Computed values

| Compound | Space group | Functional | Bulk modulus K [GPa] |
|---|---|---|---|
| monoclinic MgZn₃Se₂Te₂ | Cm | PET-OMAD-S (machine-learned potential) | 50 |
| LiNbOsSn | F-43m | SevenNet-l3i5+D3(BJ) (machine-learned potential) | 286 |
| tetragonal La₂IrGaSb | P4/mmm | MACE-MPA-0 (machine-learned potential) | 65 |
| tetragonal NbRh₃Cd₂ | P4/mmm | PBEsol | 177 |
| trigonal Rb₃BrI₂ | P3̄m1 | SevenNet-l3i5 (machine-learned potential) | 10 |
| rhombohedral ZnInAsSe | R3m | PBEsol | 58 |
| tetragonal silver aluminum ditelluride (AgAlTe₂) | P4₂/m | MACE-MPA-0 (machine-learned potential) | 10 |
| Sr2AuBi | Fm-3m | PET-OMAD-S (machine-learned potential) | 39 |